DFT results

WC run on Ti2OsRu3Si2 (space group Pn-3m, no. 224) (remark: doubtful: it includes the strain energy of another functional's geometry) finished: enthalpy of mixing ΔH_mix from the Fm-3m end members TiRu2Si and TiOs2Si = 1.129 meV/atom